| compound | symmetry | case | theory | remark | transition level ε(1+/1-) measured from the VBM [eV] | pressure dependence of the (+1/-1) level above EV, d(ET − EV)/dP [meV/GPa] | ∂(E_CBM − ε(+1/-1))/∂P [meV/GPa] |
|---|---|---|---|---|---|---|---|
| 4H-SiC | P63mc | Si on C's site next to interstitial H, in its lowest form at each charge | DD-r2SCAN | not checked against measurements | 1.97 | 8 | -5 |